The V_Y–Si_Y center in cubic Y₂O₃ (defect charge -1, S = 1/2, Y positions (6 × O, d_avg = 2.28 Å) and (6 × O, d_avg = 2.28 Å), ~C1 point symmetry) was studied in DD-PBE0 on HSE06 geometries (remark: this charge is never the stable one), where its net spin on all the O atoms equals 1.02 electrons, its net spin on all the Si atoms equals 0.00 electrons and its net spin on all the Y atoms equals -0.02 electrons.